Within LAK + Landauer transport, Cu at the Σ3 (111)[1-10] symmetric tilt grain boundary in bcc Mo (substituting for Mo, 1.45 solute atoms per nm²) (remark: the same calculation in r2SCAN missed its lab check on pure metals' clean boundaries; may not be converged) is found to have a specific resistance added to the clean boundary's of 0.008 fΩ m², a specific resistance of 0.815 fΩ m², a mean electron reflection probability of 48.6 % and a Landauer conductance per area of 0.5968 ×10¹⁵ S/m². Within rev-vdW-DF2, SiH2F2 adsorbed on the Ni/Si termination of NiSi(111) is found to have a zero-point energy change on adsorption of 0.01 eV, a net Bader charge on the adsorbate of -0.05 e, a work function change on adsorption (one adsorbate per 1.16 nm²) of 0.16 eV and a highest harmonic wavenumber of the adsorbate of 2223 cm-1. gaseous GeHCl (name: chlorogermylene) was studied in ωB97X-D3(BJ), where its harmonic wavenumber (mode 1 of 3 in ascending order) equals 414 cm-1, its harmonic wavenumber (mode 2 of 3 in ascending order) equals 752 cm-1 and its harmonic wavenumber (mode 3 of 3 in ascending order) equals 1951 cm-1. indium-doped wurtzite GaN (16.7% of cation sites) (stress-free, one quasi-random Ga40In8N48 cell, single domain) was studied in PBEsol (remark: the same calculation in r2SCAN+rVV10 missed its lab check), where its piezoelectric constant d33 equals 3.4 pm/V, its piezoelectric constant d31 equals -1.8 pm/V, its piezoelectric constant d15 equals -3.9 pm/V and its piezoelectric constant d33,f of a clamped film (along c) equals 2.44 pm/V.